Computed values

MgO<sub>8</sub>Sb<sub>2</sub>SrZn (P3) by HSE (remark: doubtful: the cell and its end members may not have kept one structure) -> formation energy referenced to the P-3 phases of SrMg<sub>2</sub>Sb<sub>2</sub>O<sub>8</sub> and SrZn<sub>2</sub>Sb<sub>2</sub>O<sub>8</sub> 0.017 meV/atom